Simulation summary

Q: What does PET-OMAD-S (machine-learned potential) give for Sc4MgZn3Sn4 [Imm2] (remark: without LO-TO splitting)?
A: The highest phonon wavenumber at q = 0 (without LO–TO splitting) is 319 cm-1.

Q: What does MACE-MPA-0 (machine-learned potential) give for InAlPSb [P2221] (remark: without LO-TO splitting)?
A: The highest phonon wavenumber at q = 0 (without LO–TO splitting) is 357 cm-1.

Q: What does HSE06 give for Sc2HfN2 [Immm] (remark: without LO-TO splitting)?
A: The highest phonon wavenumber at q = 0 (without LO–TO splitting) is 548 cm-1.

Task: estimate the MACE-MPA-0 (machine-learned potential) result for Mo2CSi [Pmn21] (remark: without LO-TO splitting).
Answer: highest phonon wavenumber at q = 0 (without LO–TO splitting) 476 cm-1

Task: estimate the SevenNet-l3i5 (machine-learned potential) result for cesium hexabromotungstate(V) (CsWBr6) [R-3m] (+4.5% isotropic strain within the (0001) plane) (remark: without LO-TO splitting).
Answer: highest phonon wavenumber at q = 0 (without LO–TO splitting) 208 cm-1

Task: estimate the r²SCAN result for BaTiV2O8 [P-3m1] (remark: without LO-TO splitting).
Answer: highest phonon wavenumber at q = 0 (without LO–TO splitting) 989 cm-1

Task: estimate the PET-OMat-S (machine-learned potential) result for Co4Ni [Immm] (+1.2% biaxial strain in the (100) plane) (remark: without LO-TO splitting).
Answer: highest phonon wavenumber at q = 0 (without LO–TO splitting) 232 cm-1

Q: What does r²SCAN give for IrAgCu3 [Cm] (biaxially strained by +3.6% in the (001) plane, cell otherwise fixed) (remark: without LO-TO splitting)?
A: The highest phonon wavenumber at q = 0 (without LO–TO splitting) is 221 cm-1.